Simulation summary

Within DFT-r2SCAN, ZrSnO4 (P2/c) is found to have a volume of 12.2 Å3/atom.
PbBiAsTe (R3m) was studied in r2SCAN+rVV10, where its volume equals 30.8 Å3/atom.